Computed values

| formula | space group | theory | remark | vt (polycrystal) [km/s] | Debye temperature (elastic) [K] |
|---|---|---|---|---|---|
| orthorhombic Ru-Sn-Pb compound Ru2SnPb3 | Fmm2, #42 | r2SCAN | - | 2.001 | 240.3 |
| CsZnBr3 | C2/m | LDA | doubtful: it relaxed to a cell whose proportions differ from the given one's by over 8% | 1.273 | 134.8 |